{"formula": "gaseous GaMe(CF3)⁻", "case": "singlet, anion of: methyl(trifluoromethyl)gallium", "xc": "ωB97X-D3(BJ)", "shortest distance from the central gallium atom to a ligand carbon atom [Å]": 2.074, "longest center-to-ligand Ga–C distance [Å]": 2.191, "angle between two Ga–C bonds [°]": 91}
{"formula": "gaseous GaMe2(CH2tBu)", "xc": "PBE0-D3(BJ)", "shortest centre–ligand Ga–C bond length [Å]": 1.968, "largest Ga-C separation between central Ga and a ligand C [Å]": 1.973, "intrinsic atomic orbital charge on the central Ga [e]": 0.90, "QTAIM charge on the central Ga [e]": 1.31}
{"formula": "gaseous [GaMe]2", "xc": "PBE0-D3(BJ)", "shortest centre–ligand Ga–C bond length [Å]": 1.999, "largest Ga-C separation between central Ga and a ligand C [Å]": 2.492, "intrinsic atomic orbital charge on the central Ga [e]": 0.15, "QTAIM charge on the central Ga [e]": 0.41, "spacing between the two central atoms [Å]": 2.600}
{"formula": "gaseous [GaEt3]2", "xc": "PBE0-D3(BJ)", "shortest centre–ligand Ga–C bond length [Å]": 1.974, "largest Ga-C separation between central Ga and a ligand C [Å]": 2.037, "intrinsic atomic orbital charge on the central Ga [e]": 0.78, "QTAIM charge on the central Ga [e]": 1.28, "spacing between the two central atoms [Å]": 2.804}
{"formula": "gaseous GaMe2(OH)⁻", "case": "doublet, anion of: hydroxodimethylgallium", "xc": "ωB97X-D3(BJ)", "remark": "the ion is at best metastable", "shortest distance from the central gallium atom to a ligand carbon atom [Å]": 2.023, "longest center-to-ligand Ga–C distance [Å]": 2.037, "Ga-O internuclear distance [Å]": 1.891, "angle between two Ga–C bonds [°]": 113, "min ∠C-Ga-O [°]": 106, "largest C–Ga–O bond angle [°]": 109}
{"formula": "gaseous GaMe(nBu)⁺", "case": "singlet, cation of: butyl(methyl)gallium", "xc": "ωB97X-D3(BJ)", "shortest distance from the central gallium atom to a ligand carbon atom [Å]": 1.914, "longest center-to-ligand Ga–C distance [Å]": 1.925, "angle between two Ga–C bonds [°]": 172}
{"formula": "gaseous GaCpCl2⁺", "case": "doublet, rearranged, cation of: dichloro(cyclopentadienyl)gallium", "xc": "ωB97X-D3(BJ)", "smallest Ga–C separation [Å]": 2.066, "smallest Ga–Cl separation [Å]": 2.090}
{"formula": "gaseous GaMe2(iBu)⁺", "case": "doublet, cation of: isobutyldimethylgallium", "xc": "ωB97X-D3(BJ)", "shortest distance from the central gallium atom to a ligand carbon atom [Å]": 1.928, "longest center-to-ligand Ga–C distance [Å]": 2.281, "C-Ga-C bond angle (min.) [°]": 103, "θ_max(C–Ga–C) [°]": 153}
{"formula": "gaseous GaMe2(vinyl)⁻", "case": "doublet, anion of: dimethyl(vinyl)gallium", "xc": "ωB97X-D3(BJ)", "remark": "the ion is at best metastable", "shortest distance from the central gallium atom to a ligand carbon atom [Å]": 2.012, "longest center-to-ligand Ga–C distance [Å]": 2.030, "C-Ga-C bond angle (min.) [°]": 110, "θ_max(C–Ga–C) [°]": 112}
{"formula": "gaseous GaMe(vinyl)⁺", "case": "singlet, cation of: methyl(vinyl)gallium", "xc": "ωB97X-D3(BJ)", "shortest distance from the central gallium atom to a ligand carbon atom [Å]": 1.886, "longest center-to-ligand Ga–C distance [Å]": 1.905, "angle between two Ga–C bonds [°]": 179}
{"formula": "gaseous [Ga(vinyl)3]2", "xc": "PBE0-D3(BJ)", "shortest centre–ligand Ga–C bond length [Å]": 1.948, "largest Ga-C separation between central Ga and a ligand C [Å]": 1.983, "intrinsic atomic orbital charge on the central Ga [e]": 0.76, "QTAIM charge on the central Ga [e]": 1.36, "spacing between the two central atoms [Å]": 3.353}
{"formula": "gaseous GaCpMe2⁺", "case": "doublet, cation of: (cyclopentadienyl)dimethylgallium", "xc": "ωB97X-D3(BJ)", "shortest distance from the central gallium atom to a ligand carbon atom [Å]": 1.931, "longest center-to-ligand Ga–C distance [Å]": 3.568, "angle between two Ga–C bonds [°]": 145, "min ∠(C–Ga–Cp) [°]": 88, "widest C-Ga-Cp bond angle [°]": 127}
{"formula": "gaseous Ga(allyl)Me", "case": "name: (allyl)(methyl)gallium", "xc": "ωB97X-D3(BJ)", "shortest distance from the central gallium atom to a ligand carbon atom [Å]": 1.994, "longest center-to-ligand Ga–C distance [Å]": 3.394, "C-Ga-allyl angle [degrees]": 104}
{"formula": "gaseous Ga(MeCp)Me2⁻", "case": "doublet, anion of: dimethyl(methylcyclopentadienyl)gallium", "xc": "ωB97X-D3(BJ)", "shortest distance from the central gallium atom to a ligand carbon atom [Å]": 2.012, "longest center-to-ligand Ga–C distance [Å]": 3.565, "angle between two Ga–C bonds [°]": 114, "smallest C-Ga-MeCp angle [degrees]": 86, "largest C-Ga-MeCp angle [degrees]": 116}
{"formula": "gaseous GaMe2(vinyl)⁺", "case": "doublet, cation of: dimethyl(vinyl)gallium", "xc": "ωB97X-D3(BJ)", "shortest distance from the central gallium atom to a ligand carbon atom [Å]": 1.902, "longest center-to-ligand Ga–C distance [Å]": 2.336, "C-Ga-C bond angle (min.) [°]": 102, "θ_max(C–Ga–C) [°]": 156}
{"formula": "gaseous GaMe3(C2H4)", "xc": "PBE0-D3(BJ)", "shortest centre–ligand Ga–C bond length [Å]": 1.974, "largest Ga-C separation between central Ga and a ligand C [Å]": 2.772, "intrinsic atomic orbital charge on the central Ga [e]": 0.88, "QTAIM charge on the central Ga [e]": 1.32}